Calculated properties

LuCuP2 [P4/nmm] | r2SCAN | mass per unit volume 7.799 g/cm3 | average nearest-neighbor distance ⟨dNN⟩ 2.536 Å | unit-cell parameter a 3.654 Å | lattice parameter c 9.582 Å | mean first-shell distance at the P site 2.608 Å